Calculated properties

Q: What does r2SCAN give for a (001) slab of rubidium vanadium selenide Rb2VSe5 [#5] (9.8 Å film) (remark: not the ground state)?
A: The largest local magnetic moment (spin contribution) is 0.000 Bohr magnetons.

Task: estimate the PBEsol result for an Y(Sc) center (next to 1 As, 3 P and 2 S) in Sc6As2P3S [#2] (1 in 18).
Answer: substitution energy E_sub -0.18 eV